DFT results

With DFT-PBEsol, we obtain for arsenic incorporated on the antimony sublattice in B2 uranium monoantimonide (substituted fraction x = 1/16) a substitution energy of -0.55 eV. Calculations on bismuth incorporated on the tellurium sublattice (site 3 of 7) in CdHg4Zn2Te7 in Imm2, orthorhombic (substituted fraction x = 1/14) with r²SCAN+D3(BJ)-ATM yield a substitution energy of 1.56 eV. With DFT (LDA), we obtain for antimony incorporated on the zinc sublattice (site 2 of 2) in monoclinic zinc diarsenide (substituted fraction x = 1/8) (remark: doubtful: it includes the strain energy of another functional's geometry) a substitution energy of 1.70 eV. With r²SCAN-L, we obtain for Pt substituting for Au (site 4 of 4) in CaAu4Al8Si in P4mm (1 in 8) (remark: doubtful: it includes the strain energy of another functional's geometry) a substitution energy of -1.25 eV. With PET-OMat-S (machine-learned potential), we obtain for Pt substituting for Pd in Sc3Pd2Zn7 in C2/m (1 in 6) a substitution energy of -0.30 eV. Calculations on nickel incorporated on the copper sublattice (site 3 of 3) in Mg3IrCu2 in P-3m1, trigonal (substituted fraction x = 1/12) with DFT-PBEsol yield a substitution energy of -0.02 eV. Calculations on chromium incorporated on the antimony sublattice in rhombohedral antimony tritelluride (substituted fraction x = 1/14) with SevenNet-l3i5+D3(BJ) (machine-learned potential) yield a substitution energy of -0.21 eV. With DFT-HSE06, we obtain for cadmium incorporated on the scandium sublattice in discandium carbide in P-3m1, trigonal (substituted fraction x = 1/18) a substitution energy of 1.41 eV. Calculations on hafnium incorporated on the yttrium sublattice in YPtP in P-6m2, hexagonal (substituted fraction x = 1/12) with DFT-HSE06 (remark: doubtful: it includes the strain energy of another functional's geometry) yield a substitution energy of 1.27 eV. Calculations on arsenic incorporated on the silicon sublattice in Y2Pd5Si2 in P4/mmm, tetragonal (substituted fraction x = 1/8) with r²SCAN+SOC (remark: doubtful: it includes the strain energy of another functional's geometry) yield a substitution energy of 0.12 eV. Calculations on Cl substituting for N (site 2 of 7) in HfZr5TiN7 in Cm (1 in 21) with r²SCAN+SOC (remark: doubtful: it includes the strain energy of another functional's geometry) yield a substitution energy of 2.84 eV. Calculations on sulfur incorporated on the bromine sublattice (next to 1 Ca and 2 Pb) in a sheet of Ca2PbBr6 (substituted fraction x = 1/18) with DFT-HSE06 yield a substitution energy of 2.57 eV.